Simulation summary

HSE06 gives oxygen-site nitrogen in sapphire (Al$_2$O$_3$) (charge +2, spin 1/2, about C1 symmetry, nucleus: O with 4 Al at 1.88 to 2.08 Å, 2.52 Å from the atom with the most spin) an integrated p spin density inside the atomic PAW sphere of 0.038 electrons.

rev-vdW-DF2//r²SCAN+rVV10 gives the reaction [C4H12NSi]* + MoCp2H2 → H* + [C4H12NSi]MoH(C5H5)2* (MoCp2H2 = bis(cyclopentadienyl)dihydridomolybdenum) at a full inhibitor layer of bis(dimethylamino)dimethylsilane (bound by SiMe2(NMe2)2 → SiC4H12N* + C2H6N*; 1.3 per nm²) on bare W(110) slab (supercell area of 1.48 nm²) (remark: not checked against measurements; other bonds change too) a reaction energy from the separated reactants to the adsorbed products of 0.14 eV.